{"formula": "Ca2NiAgC", "sg": "P4/mmm", "xc": "DFT-PBEsol", "average DOS within approximately ±0.4 eV of the Fermi level [states/eV per atom]": 0.388, "Voigt–Reuss–Hill shear modulus [GPa]": 40.52, "Hill Young's modulus EH [GPa]": 102.7, "elastic stiffness constant C11 [GPa]": 137.5, "elastic stiffness constant C12 [GPa]": 20.22, "elastic stiffness constant C13 [GPa]": 25.03}